DFT results

According to optB88-vdW//r²SCAN+rVV10, the reaction [C4H12NSi]* + Ru(acac)2(CO)2 → [C4H12NSi]Ru(acac)2(CO)* + CO (Ru(acac)2(CO)2 = bis(acetylacetonato)dicarbonylruthenium) at a full inhibitor layer of bis(dimethylamino)dimethylsilane (bound by SiMe2(NMe2)2 + H* → SiC4H12N* + C2H7N; 0.7 per nm²) on SiOCH model surface of methylated a-SiO$_2$ (2.8 Si-CH$_3$/nm², 1.4 OH/nm²) (1.45 nm² surface unit cell) (remark: not checked against measurements; one patch of a glass that a learned potential made; the slab may have a lower form) has an E$_{TS}$ relative to the separated reactants of 1.12 eV, an activation energy from the adsorbed state of 2.22 eV, an energy of the adsorbed products relative to the separated reactants of 0.07 eV and an energy of the separated products relative to the separated reactants of 0.25 eV.
According to rev-vdW-DF2//r²SCAN+rVV10, the reaction [C2H5O]* + Mo(PhEt)2 → [C2H5O]Mo(PhEt)* + PhEt (Mo(PhEt)2 = bis(ethylbenzene)molybdenum) at a full inhibitor layer of ethanol (bound by EtOH + OH* → C2H5O* + H2O; 5.4 per nm²) on a-Al$_2$O$_3$ with a surface OH coverage of 7.2 per nm² (1.11 nm² surface unit cell) (remark: not checked against measurements; an unconfirmed saddle; one patch of a glass that a learned potential made; the slab has a lower form) has an E$_{TS}$ relative to the separated reactants of 2.27 eV.
According to optB88-vdW//r²SCAN+rVV10, the reaction [C5H7O2]* + Mo(cht)(CO)3 → [C5H7O2]Mo(cht)(CO)2* + CO (Mo(cht)(CO)3 = tricarbonyl(cycloheptatriene)molybdenum) at a full inhibitor layer of acetylacetone (enol) (bound by Hacac + NH2* → C5H7O2* + NH3; 3.4 per nm²) on amorphous Si$_3$N$_4$ with surface densities of 4.3 NH$_2$ and 4.3 NH per nm² (1.16 nm² surface unit cell) (remark: not checked against measurements; an unconfirmed saddle; its edge-sharing tetrahedra may be unusually reactive; one patch of a glass that a learned potential made; the slab has a lower form) has an E$_{TS}$ relative to the separated reactants of 0.58 eV and an activation energy from the adsorbed state of 1.38 eV.
At the r²SCAN+rVV10 level, the reaction Mo(NMe2)4 → Mo(NMe2)3* + NMe2* (Mo(NMe2)4 = tetrakis(dimethylamido)molybdenum) at a full inhibitor layer of bis(dimethylamino)dimethylsilane (bound by SiMe2(NMe2)2 → SiC4H12N* + C2H6N*; 1.3 per nm²) on bare W(110) (1.48 nm² cell) (remark: not checked against measurements; the inhibitors move aside, over an unknown barrier) shows an E$_{TS}$ relative to the separated reactants of 1.69 eV, an activation energy from the adsorbed state of 2.36 eV and a ΔE$_{TS}$ = E$_{TS}$(with inhibitor) − E$_{TS}$(without inhibitor), best site on each surface of 6.50 eV.